Calculated properties

According to DFT (PBEsol), AsIn3Te4Zn (P1) (ordered, space group P1, 39% unlike pairs) has an average volume per atom of 31.8 Å³/atom.
At the DFT (PBEsol) level, strontium calcium titanium oxide (SrCa3Ti4O12) (Amm2) shows a CBM effective mass of 0.67 m_0.
According to DFT (PBEsol), the Zr-Fe-Pd compound ZrFePd2 (I4/mmm) has a density of states within about 0.2 eV of the Fermi energy of 0.722 states/eV per atom, a ⟨v_F⟩ of 3.743 10⁵ m/s, a spin polarization near E_F of -57.54 %, a shear modulus (VRH average) of 71.19 GPa, a Hill-averaged Young's modulus of 188.3 GPa and an elastic tensor component C11 of 219.7 GPa.
At the r2SCAN+D3(BJ) level, C10Br22 (P-1) (-1.6% biaxial strain in the (100) plane) shows a maximum distance from C to its first-shell neighbors of 1.596 Å and a strain along the (100) plane normal of 1.476 %.